Q: What does r2SCAN meta-GGA give for a Ga atom (bonded to 4 O; 3.87 Å from the defect) at interstitial H (charge -1; as H on metal; nearest metals Ga at 1.6 Å, Zn at 2.4 Å, Ga at 3.3 Å, Zn at 3.4 Å and Zn at 3.5 Å) in low-density a-InGaZnO$_4$ (ρ = 4.75 g/cm³) (remark: not checked against measurements; a learned potential made the glass; usually not the lowest form at this charge; without the cell's charged background, about 0.2 eV higher per unit of positive charge; with the core hole its sign may differ)?
A: The initial-state Ga 1s binding energy relative to the average for gallium in the defect-free film is 0.01 eV and the ΔE$_B$(Ga 1s, initial state) with respect to the same site in the defect-free cell is -0.03 eV.

Q: What does r2SCAN meta-GGA give for a Ga atom (bonded to 5 O; 3.23 Å from the defect) at interstitial H (charge -1; as H on metal; nearest metals Ga at 1.5 Å, Ga at 2.9 Å, Ga at 2.9 Å, Ga at 3.0 Å and Ga at 3.0 Å) in amorphous Ga2O3 (remark: not checked against measurements; a learned potential made the glass; usually not the lowest form at this charge; includes a lasting rearrangement of the glass; without the cell's charged background, about 0.2 eV higher per unit of positive charge; with the core hole its sign may differ)?
A: The initial-state Ga 1s binding energy relative to the average for gallium in the defect-free film is -0.07 eV and the ΔE$_B$(Ga 1s, initial state) with respect to the same site in the defect-free cell is 0.15 eV.

Task: estimate the r2SCAN meta-GGA result for a Ga atom (bonded to 5 O; 3.81 Å from the defect) at interstitial H (charge -1; as H on metal; nearest metals Ga at 1.6 Å, Zn at 2.1 Å, Ga at 2.7 Å, Ga at 3.1 Å and Ga at 3.2 Å) in amorphous In-Ga-Zn-O (In:Ga:Zn = 1:2:1) (remark: not checked against measurements; a learned potential made the glass; usually not the lowest form at this charge; includes a lasting rearrangement of the glass; without the cell's charged background, about 0.2 eV higher per unit of positive charge; with the core hole its sign may differ).
Answer: initial-state Ga 1s binding energy relative to the average for gallium in the defect-free film 0.30 eV and ΔE$_B$(Ga 1s, initial state) with respect to the same site in the defect-free cell 0.00 eV